First-principles data

Q: What does r2SCAN+rVV10 give for Zr2CdN (space group Cmcm, orthorhombic)?
A: The mean atomic volume is 17 Å^3/atom.